First-principles data

Calculations on W₂Nb₄Si₃Ge [Amm2] with rev-vdW-DF2 (remark: doubtful: it includes the strain energy of another functional's geometry) yield an E_mix (ref. Nb₂WSi₂ and Nb₂WGe₂, both P4/mbm) of 1.097 meV atom⁻¹.